DFT results

formula & space group & theory & remark & result \\
\hline
Zn2SnSiSbP3 & P1 & PBEsol & - & min. optical phonon freq. at Γ (imag. as negative) 72.33 cm^-1 \\
SrCaPb2TeSe2S & Pm & HSE06 & - & mean bond length at the S site for 6-fold coordination 3.002 angstrom; mean bond length at the Se site for 6-fold coordination 3.105 angstrom \\
monoclinic Au1 Cl2 I1 K1 Rb3 & No. 6 & r2SCAN & - & min. optical phonon freq. at Γ (imag. as negative) 27.82 cm^-1; mean electronic dielectric constant ε$_{∞}$ 2.707; directionally averaged long-wavelength refractive index 1.645 \\
orthorhombic Cd1 Mg1 Se1 Te1 & No. 24 & LDA & - & E$_{f}$ -0.72 eV atom⁻¹ \\
cubic Cu1 Ge1 La2 & No. 225 & MS2 & - & E$_{f}$ -0.46 eV atom⁻¹ \\
monoclinic Bi2 O7 Si2 & No. 12 & r2SCAN & - & min. optical phonon freq. at Γ (imag. as negative) 59.15 cm^-1; mean electronic dielectric constant ε$_{∞}$ 3.975; directionally averaged long-wavelength refractive index 1.994 \\
monoclinic Ba3 O1 S1 Se3 Si1 & No. 8 & HSE06 & doubtful: it includes the strain energy of another functional's geometry & excess enthalpy over a mechanical mixture of R3m Ba$_{3}$SiS$_{4}$O and R3m Ba$_{3}$SiSe$_{4}$O -3.780 meV atom⁻¹ \\
triclinic C3 Ge2 Si3 Sn4 & No. 1 & PBEsol & doubtful: it relaxed to a cell whose proportions differ from the given one's by over 8% & bulk elastic modulus 84 GPa \\
monoclinic Cd3 Hg1 Se3 Te2 Zn1 & No. 8 & MACE-MPA-0+D3(BJ) (machine-learned potential) & - & E$_{f}$ -0.43 eV atom⁻¹ \\
Ag2ZnGeSe4 & I-42m & r2SCAN & - & average volume per atom 24.8 Å³/atom \\
monoclinic Br1 H4 I1 Rb6 & No. 12 & HLE16 & doubtful & m$_{e}$* 0.62 m_0 \\
tetragonal Gd1 Ge2 Pt1 Zn1 & No. 119 & AM05+U & - & electronic DOS in a window of about ±0.2 eV centered on the Fermi energy 0.200 states/eV per atom; spin polarization ratio near the Fermi energy -7.72 %; largest on-site spin moment 6.923 μ_B \\